crystal, symmetry, functional, V/N [Å^3/atom]
Ag2LaZn, "Fm-3m, #225", r2SCAN meta-GGA, 22.1
Cl4Cs2I2Mo, "I4/mmm, #139", r2SCAN+U+rVV10, 34.1
BaGePtSi2, "I4mm, #107", r2SCAN meta-GGA, 20.5
Sc2RuAg3, P4/mmm, r2SCAN meta-GGA, 17.8
CuHfInS3, "P2_1/m, #11", r2SCAN meta-GGA, 22.0
Cl8Li2PbSn, "P-1, #2", r2SCAN+rVV10, 25.2
CoFeP4, "P2/m, #10", r2SCAN meta-GGA, 12.8
B2Ir5Mg3, "P4/mbm, #127", r2SCAN meta-GGA, 13.2
SnSbP2, R-3m, r2SCAN meta-GGA, 21.7
LiFeWO4Cl, P21/m, r2SCAN+U, 15.6
ordered Cs0.8K0.2I, "I4/mmm, #139", r2SCAN+rVV10, 54.1
C16H16ClMnN2O3, "P2_1, #4", r2SCAN+rVV10, 9.6
Fe2LaPSi, "I4mm, #107", r2SCAN meta-GGA, 16.6
BaIn2Si3O10, P21/m, r2SCAN meta-GGA, 12.8
Ag2Ca8Pt, "Cm, #8", r2SCAN meta-GGA, 32.9
Cl5LiNaSc, "C2/c, #15", r2SCAN+rVV10, 23.8